Formula; Space group; Case; Functional; Result
V3PtB4; Pmmm; -3% biaxial strain in the (001) plane; SOGGA; density of states within about 0.2 eV of the Fermi level 0.777 states/eV per atom
Ti2Ni3Si4; No. 164; -; LDA; density of states within about 0.2 eV of the Fermi level 0.437 states/eV per atom
SrCaCu2Al6; No. 38; -; LDA; density of states within about 0.2 eV of the Fermi level 0.372 states/eV per atom
hexagonal C40 TiSi2; -; at 3 GPa; r2SCAN; density of states within about 0.2 eV of the Fermi level 0.362 states/eV per atom
BaMgNi5P2; P4/mmm; -; LDA; density of states within about 0.2 eV of the Fermi level 0.670 states/eV per atom
Au4B; No. 166; -; LDA; density of states within about 0.2 eV of the Fermi level 0.344 states/eV per atom
Cu3CoPtNi; P4mm; -; r2SCAN; "density of states within about 0.2 eV of the Fermi level 0.705 states/eV per atom; spin polarisation near the Fermi level -43.75 %; largest spin moment on one atom 1.943 μB"
Ni2PtAl3; No. 156; -; r2SCAN; density of states within about 0.2 eV of the Fermi level 0.462 states/eV per atom
Pt5CuP; No. 123; -1.5% biaxial strain in the (001) plane; vdW-DF-C09; "density of states within about 0.2 eV of the Fermi level 0.698 states/eV per atom; energy relative to the unstrained cell 6.531 meV/atom; mean in-plane stress, positive in tension -4.976 GPa"
Ta7Mo; Pmmm; -; r2SCAN; density of states within about 0.2 eV of the Fermi level 1.024 states/eV per atom
ordered Zr0.5Ti0.5Ir3; No. 225; +1.6% uniaxial strain along [001]; LDA; "density of states within about 0.2 eV of the Fermi level 0.704 states/eV per atom; energy relative to the unstrained cell 2.933 meV/atom; uniaxial stress, positive in tension 4.276 GPa"
NbW2Ge2Si4; Fmm2; -; HSE06; density of states within about 0.2 eV of the Fermi level 0.237 states/eV per atom